Calculated properties

Within PBEsol on HSE06 geometries, Al on Si's site next to Zn on Si's site in diamond cubic Si (Fd-3m) (charge 0, spin 1/2, about Cs symmetry, nucleus: Si with 4 Si at 2.35 to 2.36 Å, 3.8 Å from the atom with the most spin, mean of 2 alike) (remark: the cell is far too small for this state; the isotropic part lacks core polarization) is found to have a ²⁹Si isotropic hyperfine coupling constant of -4.39 MHz and a ²⁹Si anisotropic HFCC A_aniso (A∥ = A_iso + 2A_aniso) of -2.80 MHz.
A Ce_La center in hexagonal La₂O₃ (P-3m1, trigonal) was studied in DD-RSH-CAM (remark: not checked against measurements), where its emission FWHM at 300 K for hole capture in charge state 0 equals 0.79 eV.
A Moᵢ center in α-quartz GeO₂ (P3₁21, trigonal) (under the most favourable growth conditions for the dopant, Δμ_Mo = -1.06 eV relative to the elemental phase) was studied in r²SCAN with HSE06 band edges (remark: a lower state may be missing; not checked against measurements), where its formation energy at the VBM for charge state +1 equals 0.85 eV, its formation energy at the VBM for charge state 0 equals 4.88 eV, its formation energy at the VBM for charge state -1 equals 9.48 eV and its formation energy at the VBM for charge state -2 equals 14.60 eV.
Within HSE06 (relaxed in HSE06), a single N-for-O substitution in a low-density model of amorphous InGaZnO₄ at 4.75 g/cm³ (O site with Ga–O = 1.83 Å and In–O = 2.10, 2.21 Å before defect formation, EF = E_CBM, chemical potentials from ½N₂ and ½O₂) (remark: a learned potential made the glass; not checked against measurements, and a related check on crystals missed; one site in one model) is found to have a formation energy in charge state +1 of 6.31 eV, a formation energy in charge state 0 of 4.60 eV and a formation energy in charge state -1 of 4.02 eV.
Within ωB97M-V//ωB97X-D3(BJ), the protonolysis reaction MoO₂Cl₂(g) + HI(g) → MoO₂ClI(g) + HCl(g) is found to have an Eckart transmission coefficient for the highest-energy transition state at 100 °C of 1.3, an Eckart transmission coefficient for the highest-energy transition state at 200 °C of 1.2, an Eckart transmission coefficient for the highest-energy transition state at 300 °C of 1.1 and an Eckart transmission coefficient for the highest-energy transition state at 400 °C of 1.1.
The removal of one surface atom as HfBr4(g) on restructured bare (001) surface of monoclinic HfO₂ following exchange of 5.7 oxygen atoms per nm² for 2 Br apiece (1.05 nm² surface cell) was studied in RPBE//r²SCAN+rVV10 (remark: not checked against measurements; a rebuilt layer, which a real surface needn't reach; an upper bound), where its energy required for removal at the least strongly held site found, any ligands being taken from the surface equals -0.20 eV.
An O atom (bonded to 3 Ga at 1.88 to 1.91 Å) in amorphous oxide of In and Ga in the atomic ratio 1:5 (defect-free quenched configuration #2) was studied in r2SCAN (remark: such values missed their lab check; a learned potential made the glass), where its ¹⁷O C_Q equals 6.45 MHz and its quadrupole asymmetry parameter η equals 0.19.
Within HSE06 on r²SCAN geometries, an O atom (bonded to 3 In and 1 Zn; 3.43 Å from the defect) at an O vacancy holding one H (charge +1; as H on metal; the missing O was bonded to 1 Ga and 2 Zn; nearest metals Ga at 1.9 Å, Zn at 2.0 Å, Zn at 2.3 Å, In at 3.0 Å and Ga at 3.4 Å) in a-In–Ga–Zn–O with cation ratio In:Ga:Zn = 5:1:3 (remark: such values missed their lab check; a learned potential made the glass) is found to have a ¹⁷O C_Q of 2.60 MHz.